| Crystal | System | Method | Shortest Cu–Cu bond [Å] | Longest Cu–Cu bond length [Å] | Length of the Cu-C bond to the adsorbed species [Å] |
|---|---|---|---|---|---|
| clean Cu(111) | surface Cu atom (bonded to 9 Cu, and to C of the adsorbate; level with the adsorbate-free surface's top heavy atom; one of 3 alike) beside intact adsorbed CN, θ = 1.14 nm⁻² | r2SCAN+rVV10 | 2.50 | 2.56 | 2.04 |